Calculations on 4H-germanium carbide (uniaxial strain ∥ [0001]: -4.5%, transverse dimensions constant) with LDA yield a mean clamped-ion dielectric constant of 7.771, a directionally averaged long-wavelength refractive index of 2.788 and a birefringence n∥ − n⊥ relative to the optic axis of -0.059. Calculations on tetragonal NaAlSe2 in I-42d, tetragonal (constrained to the AgAlSe2 lattice) with PBEsol yield a mean clamped-ion dielectric constant of 4.734, a directionally averaged long-wavelength refractive index of 2.176 and a birefringence n∥ − n⊥ relative to the optic axis of 0.100.